formula; symmetry; method; electronic DOS at the Fermi energy [per eV per atom]
BaPtIn2; Cmcm; DFT (r2SCAN); 0.41
PtAlIrO6; P-31c; DFT (r2SCAN); 0.33
LaBi2Cu2O4S2; I4/mmm, tetragonal; r2SCAN+rVV10; 0.37
Zr3AsN; Cmcm; DFT (r2SCAN); 0.31
Pd2SnTe; P-6m2; DFT (r2SCAN); 0.34
Y2Ag2Al3; Cmcm; DFT (r2SCAN); 0.61
Mn5PdPt4; Pmmm, orthorhombic; DFT (r2SCAN); 0.090
ZrSn3; Cmcm, orthorhombic; DFT (r2SCAN); 0.32
HfV2; I4/mmm, tetragonal; DFT (r2SCAN); 0.89
BaPd2Sn2; P21/m; DFT (r2SCAN); 0.49
Y2Al3Sn; Pmm2, orthorhombic; DFT (r2SCAN); 0.39
Ti3Ta2Rh; Cmmm; DFT (r2SCAN); 1.08
La2YFeSn; P4/mmm; DFT (r2SCAN); 0.56
MgTiCo2; Fm-3m; DFT (r2SCAN); 0.37
C40H24F4N2O8Ru2; P-1, triclinic; r2SCAN+rVV10; 0.092
Sc5MoN6; C2/m, monoclinic; DFT (r2SCAN); 0.12
Ca2Ir4GaSi3; P-4m2, tetragonal; DFT (r2SCAN); 0.37
Rb5Tl9; P-62m, hexagonal; DFT (r2SCAN); 0.44
LaCu6; Pnma, orthorhombic; DFT (r2SCAN); 0.43
SrMnFeC2; I-4m2; DFT (r2SCAN); 0.21
CaPd2SiAs; I4mm, tetragonal; DFT (r2SCAN); 0.43
YNi2RuGa4; R-3m; DFT (r2SCAN); 0.42
SrNi2Sn2; C2/m, monoclinic; DFT (r2SCAN); 0.53
TiMo2Sn; Ama2, orthorhombic; DFT (r2SCAN); 0.40